First-principles data

Compound	Space group	System	Method	Remark	Result
Sr2Ti3O8	C2/m, #12	aluminum substituting for titanium (Al_Ti), 2a site at (0, 0, 0)	r2SCAN with HSE06 band edges	further charges may be stable	zero-phonon line energy E_ZPL for capture of an electron by the defect with charge 0 3.39 eV; Franck-Condon shift d_FC for capture of an electron by a center of charge 0 1.55 eV; mean phonon energy E_ph for capture of an electron by the 0 charge state 63 meV; HR factor S, lower limit (e⁻ capture, charge state 0) 24.5; classical energy barrier to non-radiative electron capture by the defect in charge state 0 0.54 eV; E_em (radiative e⁻ capture, initial charge 0) 1.83 eV
changchengite (BiIrS)	-	nitrogen substituting for sulfur (N_S)	r2SCAN with HSE06 band edges	-	zero-phonon line energy E_ZPL for capture of an electron by the defect with charge 0 0.83 eV; Franck-Condon shift d_FC for capture of an electron by a center of charge 0 0.49 eV; mean phonon energy E_ph for capture of an electron by the 0 charge state 26 meV; HR factor S, lower limit (e⁻ capture, charge state 0) 19.0; classical energy barrier to non-radiative electron capture by the defect in charge state 0 0.06 eV
BaSr4Au2O8	I4/mmm, #139	oxygen vacancy (V_O)	r2SCAN with HSE06 band edges	further charges may be stable	zero-phonon line energy E_ZPL for capture of an electron by the defect with charge +1 1.65 eV; Franck-Condon shift d_FC for capture of an electron by a center of charge +1 0.81 eV; mean phonon energy E_ph for capture of an electron by the +1 charge state 41 meV; HR factor S, lower limit (e⁻ capture, charge state +1) 19.9; classical energy barrier to non-radiative electron capture by the defect in charge state +1 0.22 eV; E_em (radiative e⁻ capture, initial charge +1) 0.84 eV
Li2SrGeS4	I-42m, #121	germanium vacancy (V_Ge)	r2SCAN with HSE06 band edges	further charges may be stable	zero-phonon line energy E_ZPL for capture of an electron by the defect with charge +2 1.68 eV; Franck-Condon shift d_FC for capture of an electron by a center of charge +2 0.84 eV; mean phonon energy E_ph for capture of an electron by the +2 charge state 32 meV; HR factor S, lower limit (e⁻ capture, charge state +2) 25.9; classical energy barrier to non-radiative electron capture by the defect in charge state +2 0.22 eV; E_em (radiative e⁻ capture, initial charge +2) 0.85 eV
alpha-Al2O3	R-3c	Mn on Al's site	r2SCAN with HSE06 band edges	further charges may be stable	zero-phonon line for hole capture in charge state -1 4.27 eV; Franck–Condon shift for hole capture at charge -1 1.46 eV; average phonon energy ⟨ħω⟩ for hole trapping at a defect of charge -1 73 meV; lower limit on the Huang–Rhys factor for hole capture by a center of charge -1 20.2; classical barrier for nonradiative hole capture in charge state -1 1.34 eV; luminescence band maximum for radiative capture of a hole by the defect with charge -1 2.80 eV
stibnite Sb2S3	Pnma	Sb on S's site, site 4c at 0.38 0.25 0.56	r2SCAN+rVV10 with HSE06 band edges	-	zero-phonon line energy E_ZPL for capture of an electron by the defect with charge 0 0.99 eV; Franck-Condon shift d_FC for capture of an electron by a center of charge 0 0.39 eV; mean phonon energy E_ph for capture of an electron by the 0 charge state 22 meV; HR factor S, lower limit (e⁻ capture, charge state 0) 18.2; classical energy barrier to non-radiative electron capture by the defect in charge state 0 0.23 eV; E_em (radiative e⁻ capture, initial charge 0) 0.60 eV
PbCl2-type calcium fluoride	-	calcium vacancy (V_Ca)	r2SCAN with HSE06 band edges	-	zero-phonon line energy E_ZPL for capture of an electron by the defect with charge -1 6.92 eV; Franck-Condon shift d_FC for capture of an electron by a center of charge -1 2.89 eV; mean phonon energy E_ph for capture of an electron by the -1 charge state 49 meV; HR factor S, lower limit (e⁻ capture, charge state -1) 58.6; classical energy barrier to non-radiative electron capture by the defect in charge state -1 1.40 eV; E_em (radiative e⁻ capture, initial charge -1) 4.03 eV
double perovskite Ba2YSbO6	-	barium vacancy (V_Ba)	r2SCAN with HSE06 band edges	further charges may be stable	zero-phonon line energy E_ZPL for capture of an electron by the defect with charge -1 4.93 eV; Franck-Condon shift d_FC for capture of an electron by a center of charge -1 0.99 eV; mean phonon energy E_ph for capture of an electron by the -1 charge state 51 meV; HR factor S, lower limit (e⁻ capture, charge state -1) 19.3; classical energy barrier to non-radiative electron capture by the defect in charge state -1 3.94 eV; E_em (radiative e⁻ capture, initial charge -1) 3.94 eV